Simulation summary

Y₂BNBr₂ [Cm, monoclinic], 2D sheet, 2 layers | DFT (LDA) | density of electronic states g(E) within roughly 0.2 eV on either side of the Fermi level 0.340 states/eV per atom
TaN (tantalum(III) nitride) [P6̄m2, hexagonal], (112̄0) facet, 4.4 Å film | DFT (LDA) | density of electronic states g(E) within roughly 0.2 eV on either side of the Fermi level 0.983 states/eV per atom